[r2SCAN with spin-orbit coupling, ΔSCF] Ca1 Lu2 O4 (space group Fd-3m), ion: Sb3+: Stokes shift of Sb³⁺ = 2.22 eV